Within r2SCAN+U+rVV10, ordered Cs0.5K0.5MnCl3 (C2/c) is found to have a valence-band separation Ev1 − Ev2 within the VBM spin channel of 0.02 eV.
Within r2SCAN+U+rVV10, CrNaCs2I6 (P-3m1) is found to have a valence-band separation Ev1 − Ev2 within the VBM spin channel of 0.10 eV.
Within r2SCAN+rVV10, MnPSe3 (R-3) is found to have a valence-band separation Ev1 − Ev2 within the VBM spin channel of 0.00 eV.
Within r2SCAN, Rb3AcPu2O9 (P-3m1) is found to have a valence-band separation Ev1 − Ev2 within the VBM spin channel of 0.81 eV.
Within r2SCAN+U, WFeLiO4Cl (P21/m) is found to have a valence-band separation Ev1 − Ev2 within the VBM spin channel of 0.00 eV.
Within r2SCAN+U, FeAgCsF6 (Pnma) is found to have a valence-band separation Ev1 − Ev2 within the VBM spin channel of 0.00 eV.
Within r2SCAN+rVV10, OsNaH2Br8 (C2/m) is found to have a valence-band separation Ev1 − Ev2 within the VBM spin channel of 0.12 eV.
Within r2SCAN+U+rVV10, CsK2MnCl5 (I4/mcm) is found to have a valence-band separation Ev1 − Ev2 within the VBM spin channel of 0.00 eV.
PuBiLi2O6 (R-3) was studied in r2SCAN, where its valence-band separation Ev1 − Ev2 within the VBM spin channel equals 0.03 eV.
MnPoI6 (P-31m) was studied in r2SCAN+U+rVV10, where its valence-band separation Ev1 − Ev2 within the VBM spin channel equals 0.00 eV.
Within r2SCAN+U, Ba2Fe2Ti4O13 (C2/m) is found to have a valence-band separation Ev1 − Ev2 within the VBM spin channel of 0.00 eV.
Within r2SCAN, RuGa2BiO8 (Cmmm) is found to have a valence-band separation Ev1 − Ev2 within the VBM spin channel of 0.12 eV.
GdYbP2O8 (I-4m2) was studied in r2SCAN, where its valence-band separation Ev1 − Ev2 within the VBM spin channel equals 0.00 eV.
Within r2SCAN+rVV10, PuPbK2Se4 (P2/m) is found to have a valence-band separation Ev1 − Ev2 within the VBM spin channel of 0.33 eV.
PuZnCd2O6 (R3) was studied in r2SCAN, where its valence-band separation Ev1 − Ev2 within the VBM spin channel equals 0.61 eV.
NpAgNaS3 (P21/m) was studied in r2SCAN, where its valence-band separation Ev1 − Ev2 within the VBM spin channel equals 0.00 eV.
URb2Te2Se (C2/m) was studied in r2SCAN+rVV10, where its valence-band separation Ev1 − Ev2 within the VBM spin channel equals 0.03 eV.
Within r2SCAN+rVV10, U3PaRb4S12 (Im-3m) is found to have a valence-band separation Ev1 − Ev2 within the VBM spin channel of 0.00 eV.
Within r2SCAN, Ba3SmRu2O9 (P63/mmc) is found to have a valence-band separation Ev1 − Ev2 within the VBM spin channel of 0.00 eV.
Within r2SCAN, Mn2NiAg2S6 (C2/m) is found to have a valence-band separation Ev1 − Ev2 within the VBM spin channel of 0.03 eV.
Within r2SCAN+rVV10, PuCd2RbCl8 (P-1) is found to have a valence-band separation Ev1 − Ev2 within the VBM spin channel of 0.17 eV and an absolute energy difference between the majority- and minority-spin VBMs of 2.05 eV.
RhK6F12 (P-1) was studied in r2SCAN, where its valence-band separation Ev1 − Ev2 within the VBM spin channel equals 0.00 eV and its absolute energy difference between the majority- and minority-spin VBMs equals 0.27 eV.
Within r2SCAN+U+rVV10, TlMnNpBr6 (P-31c) is found to have a valence-band separation Ev1 − Ev2 within the VBM spin channel of 0.00 eV.
UBaPO2 (Cmcm) was studied in r2SCAN, where its valence-band separation Ev1 − Ev2 within the VBM spin channel equals 0.00 eV.